| compound | system | method | remark | smallest bond length d(W–W) [Å] | d_max(W–W) [Å] | r(W_surf–Xe_ads) [Å] |
|---|---|---|---|---|---|---|
| clean W(110) surface | surface W atom (bonded to 10 W, and to Xe of the adsorbate; level with the adsorbate-free surface's top heavy atom) beside reacted XeF2 (split into Xe (on W) and 2 × F (on W)), coverage 0.88 per nm² | r²SCAN+rVV10 | other products may be lower | 2.64 | 3.20 | 3.39 |